Calculated properties

CaFe2Si2 in I4/mmm, +1% uniaxial strain along [100] by PBEsol+SOC → near-Fermi-level density of states (DOS, window half-width ≈ 0.2 eV) 0.867 states/eV per atom, max. atomic spin moment m_s 1.473 Bohr magnetons, largest magnitude of the atomic orbital moment μ_L 0.044 Bohr magnetons
TaFeSrBaO6 in F-43m by PBEsol (remark: not the ground state; doubtful: the gap is so narrow that the bands may be inverted) → electron band mass 0.65 mₑ